Formula, Symmetry, Case, Method, Remark, Result
Rh atom inserted into amorphous CaMgSi2O6, -, "total cell charge +2, mean over cells of the lowest-energy site", DFT (r2SCAN), a learned potential made the glass, Bader charge on the Rh atom 1.02 e; net spin magnetization 1 μB
clean Rh(111) surface, -, "surface Rh atom (bonded to 9 Rh, and to O of the adsorbate; 0.1 Å above the adsorbate-free surface's top heavy atom; one of 2 alike) beside the adsorbed product of the step OMe* → H2C=O* + H* (earlier: OMe is adsorbed alone), surface coverage 1.01 nm⁻²", r²SCAN on r²SCAN+rVV10 geometries, the product may have lower forms, "Rh Bader charge (ground state) 0.13 e; net Bader charge of the core-ionized rhodium atom, core-hole charge included 0.01 e"
Ni3Si, "Pm-3m, #221", Rh interstitial migration, DFT (r2SCAN), -, Bader charge on Rh at the saddle point -1.09 e; Rh magnetic moment at the saddle point 0 μB; transition-state relaxation volume 26.3 Å3; shortest Rh–Ni separation in the transition-state geometry 2.19 angstrom; shortest Rh–Si separation in the transition-state geometry 2.22 angstrom
WSi2, "I4/mmm, #139", Rh_i defect, DFT (r2SCAN), -, Bader charge on Rh -2.79 e; local magnetic moment on Rh 0 μB; Ω_rel 25.2 Å3; minimum Rh-Si distance 2.14 angstrom; minimum Rh-W distance 2.66 angstrom
Rh atom inserted into amorphous SrTiO3, -, "charge state 0, averaged over cells", DFT (r2SCAN), a learned potential made the glass, "Rh Bader charge, initial configuration of migration 0.07 e; M_tot (initial state of migration) 1 μB; NN distance of Rh (initial state, IS, of the migration path) 2.03 angstrom; strain energy of the amorphous host at the initial state of the hop 1.24 eV"
an extra Rh atom in organosilicate glass (SiCOH) with CH2 as a quarter of its bridges, -, "charge 0, mean over cells", DFT (r2SCAN), the glass is a bond-switching model, "Rh Bader charge, initial configuration of migration -0.01 e; M_tot (initial state of migration) 1 μB; NN distance of Rh (initial state, IS, of the migration path) 1.86 angstrom; strain energy of the amorphous host at the initial state of the hop 4.11 eV"
Rh atom inserted into amorphous Ge2As3Se5, -, "charge state +1, averaged over cells", DFT (r2SCAN), a learned potential made the glass; the guest binds to a flaw of the glass in some cells, "Rh Bader charge, initial configuration of migration -0.04 e; M_tot (initial state of migration) 0.0 μB; NN distance of Rh (initial state, IS, of the migration path) 2.35 angstrom; strain energy of the amorphous host at the initial state of the hop 1.69 eV"